DFT results

1. O vacancy with added H near the amorphous HfO₂/amorphous SiO₂ interface, 2.0 Å into the a-HfO₂ from interface 1: r2SCAN meta-GGA (remark: one site in one model; the passivant doesn't stay bonded at the defect; a nearby site is lower; a lower state of another sort isn't counted; includes a wider rearrangement of the stack; the same calculation in HSE06 missed its lab check) ε(+3/+1) − E_VBM, a-HfO₂ 1.71 eV